Simulation summary

- TiNb2Mo4Al (space group C2/m): MS-B86bl (remark: doubtful: the average over energy may be far from the value at the Fermi level itself, and can even change the other way) mean density of states in a window of roughly ±0.4 eV centred on E_F 0.953 states/eV per atom
- TaWMoN3 (space group P3): HSE mean density of states in a window of roughly ±0.4 eV centred on E_F 0.497 states/eV per atom
- CsPd2F5 (space group C2/c): HSE mean density of states in a window of roughly ±0.4 eV centred on E_F 0.368 states/eV per atom
- Mg-In-Ga compound Mg₂InGa (space group P4/mmm): r²SCAN mean density of states in a window of roughly ±0.4 eV centred on E_F 0.336 states/eV per atom
- Mg-Y-Sn compound MgYSn₂ (space group P4/mmm), Li substitutional on Mg, 1 in 8: optB86b-vdW mean density of states in a window of roughly ±0.4 eV centred on E_F 0.489 states/eV per atom
- Ba₂CuGeSi₂ (space group Fmmm), neutral missing Ba atom (next to 2 Cu, 2 Ge and 8 Si), 24-atom cell: r²SCAN mean density of states in a window of roughly ±0.4 eV centred on E_F 0.390 states/eV per atom
- yttrium nickel boride (YNi₅B₂) (space group Immm), neutral missing Y atom, 32-atom cell: r²SCAN mean density of states in a window of roughly ±0.4 eV centred on E_F 0.504 states/eV per atom
- Ta-Nb-W-Co compound TaNbW₂Co₁₂ (space group P3m1), neutral missing Co atom (next to 8 Co, 2 Nb, 1 Ta and 1 W), 48-atom cell: r²SCAN (remark: doubtful: the cells may be in different spin or electronic states, so their differences needn't come from the stated change) mean density of states in a window of roughly ±0.4 eV centred on E_F 0.622 states/eV per atom, net spin magnetisation per cell 16.05 Bohr magnetons
- La2Au3Cu (space group Pmm2), neutral Cu-on-Au antisite (next to 3 Au), 24-atom cell: r²SCAN mean density of states in a window of roughly ±0.4 eV centred on E_F 0.669 states/eV per atom
- L12 Pt3Sn (space group Pm-3m): v2-sregTM mean density of states in a window of roughly ±0.4 eV centred on E_F 0.342 states/eV per atom
- Sr-Au-Ag compound Sr₃Au₉Ag₂ (space group C2/m), Ni substitutional on Au (8-fold site), 1 in 18: HSE mean density of states in a window of roughly ±0.4 eV centred on E_F 0.268 states/eV per atom
- La-Pt-Au-Pb compound La₄Pt₂AuPb (space group Pmm2): HSE mean density of states in a window of roughly ±0.4 eV centred on E_F 0.624 states/eV per atom
- D022 NbPd₃ (space group I4/mmm): HSE mean density of states in a window of roughly ±0.4 eV centred on E_F 0.354 states/eV per atom
- beta-Nb2C (space group P-31m): optB88-vdW mean density of states in a window of roughly ±0.4 eV centred on E_F 0.527 states/eV per atom
- As₄BaGa₂MgSr (space group Cm): GGA-PBEsol mean density of states in a window of roughly ±0.4 eV centred on E_F 0.183 states/eV per atom, mixing enthalpy with respect to C2/m Sr₂MgGa₂As₄ and C2/m Ba₂MgGa₂As₄ 3.868 meV per atom
- molybdenum cobalt silicide (MoCo₃Si₄) (space group R3), neutral Mo-on-Si antisite (next to 6 Co, 1 Mo and 6 Si), 32-atom cell: r²SCAN mean density of states in a window of roughly ±0.4 eV centred on E_F 0.680 states/eV per atom
- V13Pd3 (space group Amm2), neutral V vacancy (site 4 of 7), 32-atom cell: HSE mean density of states in a window of roughly ±0.4 eV centred on E_F 0.760 states/eV per atom
- Ti-Zn-In compound TiZnIn₂ (space group P4/mmm), Li substitutional on Zn, 1 in 8: HSEsol mean density of states in a window of roughly ±0.4 eV centred on E_F 0.269 states/eV per atom
- Ta-V-Pt compound TaVPt₆ (space group P4/mmm), neutral Ta-on-Pt antisite (next to 8 Pt and 4 V), 32-atom cell: LDA mean density of states in a window of roughly ±0.4 eV centred on E_F 0.925 states/eV per atom, spin polarization ratio near the Fermi energy 45.05 %, net spin magnetisation per cell 7.183 Bohr magnetons, largest atomic spin magnetic moment 1.512 Bohr magnetons
- Ca-Au-Zn-In compound Ca₃Au₄Zn₂In₂ (space group P-3m1), neutral interstitial Zn, 33-atom cell: r2SCAN+SOC mean density of states in a window of roughly ±0.4 eV centred on E_F 0.426 states/eV per atom
- Co-Mg-Zn compound CoMg₄Zn₄ (space group P-6): r2SCAN-L mean density of states in a window of roughly ±0.4 eV centred on E_F 0.495 states/eV per atom
- Y-Lu-Au compound YLuAu₆ (space group Pmm2): GGA-PBEsol mean density of states in a window of roughly ±0.4 eV centred on E_F 0.350 states/eV per atom, isotropic shear modulus μ (Hill approximation) 37.11 GPa, Young's modulus E in the Hill approximation 101.6 GPa, ω_max(Γ) of the simulation cell 173.8 cm^-1, mixing enthalpy with respect to Pmmn YAu₃ and Pmmn LuAu₃ 1.291 meV per atom, ν_VRH 0.369
- A15 PtTa₃: TPSS mean density of states in a window of roughly ±0.4 eV centred on E_F 1.006 states/eV per atom
- CGaV₂ MAX phase, Fe substitutional on Ga, 1 in 8: GGA-PBEsol mean density of states in a window of roughly ±0.4 eV centred on E_F 0.559 states/eV per atom, spin polarization ratio near the Fermi energy -0.10 %, net spin magnetisation per cell 2.05 Bohr magnetons, largest atomic spin magnetic moment 2.487 Bohr magnetons
- rubidium technetium fluoride (Rb₂TcF₆) (space group P-3m1), neutral interstitial F, 27-atom cell: r2SCAN+D3(BJ) (remark: doubtful: the average over energy may be far from the value at the Fermi level itself, and can even change the other way) mean density of states in a window of roughly ±0.4 eV centred on E_F 0.792 states/eV per atom
- silver copper tin selenide (Ag₂CuSnSe₄) (space group I-4), neutral interstitial Ag, 32-atom cell: HSE mean density of states in a window of roughly ±0.4 eV centred on E_F 0.415 states/eV per atom
- MgZr3Pd12 (space group P4/mmm), neutral Mg-on-Pd antisite (site 3 of 5), 32-atom cell: optB86b-vdW mean density of states in a window of roughly ±0.4 eV centred on E_F 0.198 states/eV per atom
- hafnium titanium niobium nitride (HfTi₅NbN₇) (space group Imm2), Mo substitutional on Ti (site 5 of 5), 10% Mo: r2SCAN+SOC (remark: doubtful: the cells may differ in a second way, such as a distortion that only some of them made, so their differences needn't come from the stated change) mean density of states in a window of roughly ±0.4 eV centred on E_F 0.398 states/eV per atom
- Mg-Rh-Pd compound Mg₆Rh₂Pd (space group P-3m1), Sn substitutional on Mg (next to 3 Mg, 1 Pd and 3 Rh), 1 in 24: GGA-PBEsol mean density of states in a window of roughly ±0.4 eV centred on E_F 0.358 states/eV per atom
- Se₃TaTeW (space group Imm2), neutral Cu interstitial defect, 24-atom cell: r2SCAN+SOC mean density of states in a window of roughly ±0.4 eV centred on E_F 0.252 states/eV per atom
- chromium silicide (Cr₃Si) (space group Pm-3n): r²SCAN mean density of states in a window of roughly ±0.4 eV centred on E_F 0.645 states/eV per atom
- SSbSc₂ (space group R3m): HSE mean density of states in a window of roughly ±0.4 eV centred on E_F 0.460 states/eV per atom